- monoclinic hafnium dioxide, Cr_Hf center, q = +2, S = 1, approximate C1 symmetry: HSE06 (remark: a lower, rearranged state exists) total spin population on the Cr atoms 1.17 electrons, total spin population on the Hf atoms -0.01 electrons, total spin population on the O atoms 0.84 electrons
- alpha-quartz silicon(IV) oxide, Cr_Si center, q = -2, S = 2, approximate C2 symmetry: r2SCAN on HSE06 geometries total spin population on the Cr atoms 3.63 electrons, total spin population on the O atoms 0.34 electrons, total spin population on the Si atoms 0.03 electrons
- β-gallia, Cr_Ga center, charge +1, spin 1, on the Ga site with 6 O at a mean 2.00 Å, about Cs symmetry: r2SCAN on HSE06 geometries total spin population on the Cr atoms 2.02 electrons, total spin population on the Ga atoms 0.04 electrons, total spin population on the O atoms -0.06 electrons